DFT results

At the HSE06 level, K2TaNbO6 (Cm) (uniaxially strained by -1% along [001]) shows an electron effective mass of 0.47 mₑ.
At the r2SCAN+D3(BJ) level, BiSbSeTe2 (C2) shows an electron effective mass of 0.25 mₑ.
At the PBEsol level, Ba2BiTaO6 (Pmm2) (uniaxially strained by -3% along [010]) (remark: doubtful) shows an electron effective mass of 1.22 mₑ.
At the PBEsol level, Cs3RhCl6 (R-3) shows an electron effective mass of 1.11 mₑ.
At the GLLB-SC level, BrF5 (bromine pentafluoride) (Cmc2_1) (remark: doubtful) shows an electron effective mass of 5.21 mₑ.
According to rVV10, CF2OS (P2_1/c) (biaxially strained by -2.25% in the (010) plane) has an electron effective mass of 3.30 mₑ.
According to HSE06, AlGaSe3 (Pmm2) has an electron effective mass of 0.21 mₑ.
At the HSE06 level, Fe2Te3O12 (P2_1/c) (remark: not the ground state) shows an electron effective mass of 1.33 mₑ.